DFT (r2SCAN) run on lithium nitrate(10-11) surface (No. 167), top layer half a plane of LiO2, then NO, from the bulk band edges finished: ionisation energy = 7.41 eV
DFT (r2SCAN) run on CuMg4O5 (C2/m), (60-1) surface, ending in CuMg4O5 over CuMg4O5, from the bulk band edges finished: ionisation energy = 4.09 eV
hybrid DFT (HSE06) run on β-antimony(III,V) oxide(111) surface, top layer O, then O, O and SbO, from the bulk band edges finished: ionisation energy = 7.78 eV
hybrid DFT (HSE06) run on 2H-silver gallium oxide(21-30) surface (No. 194), top layer AgO2, then 2 Ga, from the bulk band edges finished: ionisation energy = 6.04 eV
hybrid DFT (HSE06) run on Li4TeO5 (P-1), (-111) surface, ending in Li over Li and O, from the bulk band edges finished: ionisation energy = 7.15 eV
r²SCAN+rVV10 run on VPS4 (C2/m), (001) surface, ending in 2 S over S, from the bulk band edges finished: ionisation energy = 5.87 eV
hybrid DFT (HSE06) run on sperrylite (platinum diarsenide), (100) face, top layer As, then Pt, from the bulk band edges finished: ionisation energy = 5.51 eV
r²SCAN+U run on Cu2CoSiO5 (C2/m), (11-1) surface, ending in half a plane of Cu over Cu and O, from the bulk band edges finished: ionisation energy = 5.91 eV
DFT (r2SCAN) run on CuRuF7 (Imma), (101) surface, ending in 2 F over 2 F and 2 F, from the bulk band edges finished: ionisation energy = 8.72 eV
hybrid DFT (HSE06) run on LuWO4(010) surface (No. 13), top layer 2 O, then Lu, from the bulk band edges finished: ionisation energy = 5.43 eV
hybrid DFT (HSE06) run on zavaritskite (bismuth oxide fluoride), (101) face, top layer Bi, then O, from the bulk band edges finished: ionisation energy = 6.02 eV
hybrid DFT (HSE06) run on Sr3Se2S(10-11) surface (No. 164), top layer half a plane of Sr, then Se, Sr and S, from the bulk band edges finished: ionisation energy = 4.67 eV
hybrid DFT (HSE06) run on double perovskite Sr2CaIrO6(10-1) surface, top layer O, then O, from the bulk band edges finished: ionisation energy = 6.27 eV
DFT (r2SCAN) run on CaZrTeO6 (P-31c), (11-24) surface, ending in O over O and CaZrTeO2, from the bulk band edges finished: ionisation energy = 7.23 eV
hybrid DFT (HSE06) run on mawbyite (PbFe2(AsO4)2(OH)2), (001) face, top layer half a plane of PbO2, then As, from the bulk band edges finished: ionisation energy = 7.61 eV
r²SCAN+rVV10 run on Ba3SrCa2Te6(100) surface (No. 12), top layer Te, then BaCaTe, from the bulk band edges finished: ionisation energy = 4.72 eV